| crystal | system | theory | remark | bond length averaged over the stretching bonds [angstrom] |
|---|---|---|---|---|
| α-cristobalite SiO<sub>2</sub>(101) surface with 4.9 single silanol groups per nm² | band of the Zn-C stretch of CH2 bonded to C and Zn (one mode per cell) at the reacting site after the step O-SiMe3* + ZnEt2 → O-ZnEt* + SiMe3Et (earlier: SiMe3(NMe2) binds at O-H and loses NMe2 as HNMe2), 1.6 nm² cell | DFT (PBEsol) | the product may have lower forms | 1.921 |